First-principles data

Formula & System & Method & Remark & lg(k$_{des}$/s⁻¹), molecular desorption, T = 250 °C \\
\hline
a-SiO$_{2}$ with an OH site density of 4.1 sites/nm² & MoCl5 adsorbed on a full inhibitor layer of butylphosphonic acid (bound by BuPO3H2 + OH* → PC4H10O3* + H2O; 3.4 per nm²), cell footprint 1.45 nm² & transition-state theory on rev-vdW-DF2//r²SCAN+rVV10 & not checked against measurements; one patch of a glass that a learned potential made; the slab has a lower form; with estimated vibrations & 12.9 \\